Computed values

* Mo(110) (clean surface), surface Mo atom (bonded to 10 Mo, and to 2 C and Mo of the adsorbate; 0.2 Å above the adsorbate-free surface's top heavy atom; one of 2 alike) beside intact adsorbed Mo(C6H6)2, coverage 0.89 per nm²: RPBE ΔSCF on r²SCAN+rVV10 geometries (remark: its lab check passed, but had no case like this; partly dissociated, with a bond stretched by over 18%; at best metastable, as a reacted form is lower) Mo 3d5/2 core-level binding energy (CLBE, Fermi-level reference, aligned to one measured peak) 227.84 eV, Mo 3d5/2 core-level shift with respect to the substrate line -0.06 eV